Simulation summary

Q: What does r2SCAN give for Ag diffusion by exchange with a vacancy in NiSi (nickel monosilicide) in Pnma, #62 (on Si's site, paired with a vacancy of Si, axes b < a < c)?
A: The net atomic charge of Ag from Bader analysis, lowest-energy state is -0.05 e, the local magnetic moment on Ag in the most stable configuration is 0.0 μ_B, the ground-state relaxation volume is -1.5 Å^3, the minimum Ag-Ni distance in the ground state is 2.51 Å and the minimum Ag-Si distance in the ground state is 2.62 Å.